Computed values

formula	symmetry	system	method	remark	result
WVO4	Cmmm	-	DFT-PBEsol	not the ground state	lattice constant a 6.600 Å; b 6.773 Å; lattice constant c 2.784 Å; density ρ 7.973 g/cm^3; mean NN distance 1.937 Å; shortest interatomic contact 1.934 Å
BiSbSeTe<sub>2</sub>	R3m	arsenic substitutional on selenium, 25% As	PBE+D3(BJ)	-	lattice constant a 4.214 Å; lattice constant c 29.42 Å; average bond length at the dopant site (6 nearest neighbors) 2.978 Å; volume change per atom -1.791 %